## PbGe4O9 in #5
PBEsol results
computed widest gap near the Fermi level: 3.655 eV
computed gap between filled and empty levels: 3.655 eV